Simulation summary

Compound & Symmetry & System & lab value & Method & Result \\
\hline
TiGeO$_{4}$ & Cmmm, no. 65 & - & - & PBE & a 6.478 angstrom; b 6.505 angstrom; lattice constant c 2.920 angstrom \\
SnFe$_{3}$ & P6$_{3}$/mmc, no. 194 & - & a = 5.46 Å (Ni3Sn type, high-temperature phase) & PBEsol & a 5.364 angstrom; lattice constant c 4.248 angstrom; ρ$_{calc}$ 8.982 g/cc; average nearest-neighbour interatomic distance 2.503 angstrom; minimum distance between any two atoms 2.442 angstrom \\
LaMg4Si3 & P4/mmm & - & - & PBEsol & a 4.418 angstrom; lattice constant c 8.608 angstrom \\
GaLiAu & F$\bar{4}$3m, no. 216 & - & - & PBEsol & a 6.009 angstrom \\
Zn$_{2}$Cd$_{3}$Se$_{4}$Te & Cm, no. 8 & - & - & PBE & a 14.22 angstrom; b 4.312 angstrom; lattice constant c 10.58 angstrom; ρ$_{calc}$ 5.337 g/cc; average nearest-neighbour interatomic distance 2.582 angstrom; conventional-cell β 119.0 deg \\
Al$_{2}$YLaO$_{6}$ & R32, no. 155 & $\mathrm{Hg_{Al}}$, sublattice concentration 1/8 & - & PBEsol & a 5.377 angstrom; lattice constant c 13.16 angstrom; mean dopant-site bond length (CN = 6) 2.190 angstrom; relative change in volume per atom 5.042 % \\
Ga$_{2}$PSb & R3m, no. 160 & - & - & PBEsol & a 4.091 angstrom; lattice constant c 40.09 angstrom \\
TiZr$_{2}$HfN$_{4}$ & P4/mmm, no. 123 & $\mathrm{W_{Zr}}$, 25% W substitution & - & r²SCAN & a 4.463 angstrom; lattice constant c 4.469 angstrom; mean dopant-site bond length (CN = 6) 2.231 angstrom; relative change in volume per atom -2.310 % \\
NbTiBa$_{2}$O$_{6}$ & P4/mmm, no. 123 & - & - & PBEsol & a 5.695 angstrom; lattice constant c 4.041 angstrom; ρ$_{calc}$ 6.479 g/cc; average nearest-neighbour interatomic distance 2.181 angstrom; average bond length from Ba to its 12 closest atoms 2.851 angstrom \\
Cd$_{5}$S$_{4}$Se & Imm2, no. 44 & - & - & PBEsol & a 4.160 angstrom; b 20.81 angstrom; lattice constant c 5.879 angstrom; ρ$_{calc}$ 5.019 g/cc; average nearest-neighbour interatomic distance 2.534 angstrom; minimum distance between any two atoms 2.523 angstrom \\
SnCuAg & - & (001) surface slab, ca. 13 Å thick & - & PBEsol & a 4.123 angstrom; average nearest-neighbour interatomic distance 2.693 angstrom; geometric thickness (center to center of the outermost atoms) 10.07 angstrom \\
Lu2TaNbO8 & P2 & - & - & PBE & a 5.099 angstrom; b 5.487 angstrom; lattice constant c 5.280 angstrom \\
AlBN$_{2}$ & R3m, no. 160 & - & - & PBE & a 2.866 angstrom; lattice constant c 14.06 angstrom \\
WMoS2Se2 & Cm & - & - & PBE+D3(BJ) & a 12.52 angstrom; b 3.219 angstrom; lattice constant c 5.559 angstrom; ρ$_{calc}$ 7.504 g/cc; average nearest-neighbour interatomic distance 2.441 angstrom; conventional-cell β 97.38 deg \\
Zn$_{3}$Hg$_{3}$Cd$_{2}$S$_{8}$ & P3m1, no. 156 & $\mathrm{Au_{Zn}}$ (site 2 of 3), 11.1% Au substitution & - & PBE & a 4.075 angstrom; lattice constant c 26.95 angstrom; mean dopant-site bond length (CN = 4) 2.528 angstrom; relative change in volume per atom 0.404 % \\
HfSi3O8 & C2/m & - & - & PBEsol & a 8.568 angstrom; b 5.732 angstrom; lattice constant c 4.353 angstrom; conventional-cell β 92.28 deg \\
MgZnO2 & P4/mmm & Cu substituting for Zn, under -1.5% of biaxial strain in the (001) plane, 1 in 8 & - & PBEsol & a 2.959 angstrom; lattice constant c 4.318 angstrom; mean dopant-site bond length (CN = 6) 2.115 angstrom; relative change in volume per atom 0.526 % \\
Pt$_{5}$Ba & P6/mmm, no. 191 & - & a = 5.505, c = 4.342 Å (CaCu5 type, quenched high-temperature phase) & PBE & a 5.607 angstrom; lattice constant c 4.351 angstrom \\
Pb$_{5}$S$_{3}$Se$_{2}$ & R$\bar{3}$m, no. 166 & - & - & r²SCAN & a 4.282 angstrom; lattice constant c 52.44 angstrom; ρ$_{calc}$ 7.718 g/cc; average nearest-neighbour interatomic distance 3.020 angstrom; minimum distance between any two atoms 2.996 angstrom \\
YGa3N4 & P3m1 & Ge substituting for N (site 1 of 4), 6.25% Ge & - & PBEsol & a 3.312 angstrom; lattice constant c 11.19 angstrom; mean dopant-site bond length (CN = 4) 2.487 angstrom; relative change in volume per atom 3.327 % \\
AlGaIn3Sb5 & No. 160 & - & - & PBEsol & a 4.504 angstrom; lattice constant c 55.16 angstrom \\
BiSnSbTe$_{4}$ & R3m, no. 160 & $\mathrm{Zn_{Bi}}$, sublattice concentration 1/4 & - & rev-vdW-DF2 & a 4.361 angstrom; lattice constant c 41.77 angstrom; mean dopant-site bond length (CN = 6) 3.238 angstrom; relative change in volume per atom -1.756 % \\
PdRuSi$_{4}$ & R$\bar{3}$m, no. 166 & - & - & PBE & a 4.041 angstrom; lattice constant c 19.97 angstrom \\
GeMg$_{2}$Se$_{3}$ & P$\bar{3}$m1, no. 164 & - & - & PBE & a 3.944 angstrom; lattice constant c 9.653 angstrom; ρ$_{calc}$ 4.573 g/cc; average nearest-neighbour interatomic distance 2.775 angstrom; minimum distance between any two atoms 2.762 angstrom \\